First-principles data

cubic LiCaCoH₆ (F4̄3m), +1% biaxial strain in the (110) plane; DFT (PBEsol); computed band gap 1.86 eV
RbNa2TeH (P4/mmm); LMBJ; electron effective mass 0.52 electron masses
S (P3221), +2.4% shear strain between [1-100] and [11-20]; HSE06+BSE; binding energy of the lowest direct exciton 0.762 eV; energy of the lowest bright exciton 2.982 eV; refractive index at 589 nm with excitons 2.611; vs measured: unstrained S (orthorhombic sulphur, Fddd): refractive index 2.077 (single crystal, at 589 nm, mean of the principal indices)
orthorhombic Hf₂Zr₂CN₃ (Pmmm); OFR2; volume 11.9 Å³ per atom
orthorhombic Ni₂AgAl₃ (Cmmm); r²SCAN+rVV10; formation energy -0.39 eV per atom
hexagonal CsLiS (P6̄m2); DFT (PBEsol); electron effective mass 0.33 electron masses
W2Mo2GeSi7 (P4mm); DFT (PBEsol) (remark: without LO-TO splitting); highest zone-center phonon 439 cm⁻¹
half-Heusler HfIrSb; PET-OMAD-S (machine-learned potential); longitudinal speed of sound in a polycrystal 4.221 km/s; transverse speed of sound in a polycrystal 2.031 km/s; elastic Debye temperature 248.2 K
tetragonal Al₂SnSe (I4̄2d), +1% biaxial strain in the (110) plane; DFT (PBEsol) (remark: doubtful); mean electronic relative permittivity 13.82; long-wavelength refractive index (mean over directions) 3.718
monoclinic Sc₇InO₁₂ (Pm); SevenNet-0 (machine-learned potential); formation energy -3.18 eV per atom
hexagonal Y₃CuPbS₇ (P6₃); DFT (r2SCAN); formation energy -1.60 eV per atom
tetragonal CaBeSe₂ (I4̄2d); DFT (PBEsol); lowest optical phonon at the zone centre (negative if imaginary) 51.46 cm⁻¹; mean electronic relative permittivity 6.573; long-wavelength refractive index (mean over directions) 2.564; birefringence (extraordinary less ordinary index) -0.092
orthorhombic Zr₂RhP (Amm2); DFT (PBEsol); computed band gap 0.00 eV
tetragonal SrMg₂Cu₂ (I4/mmm); optB88-vdW; lowest optical phonon at the zone centre (negative if imaginary) 107.2 cm⁻¹
tetragonal BeTlAlSe₄ (I4̄); DFT (PBEsol); electron effective mass 0.13 electron masses
tetragonal SrPdTe (I4₁md); DFT (PBEsol); computed band gap 0.00 eV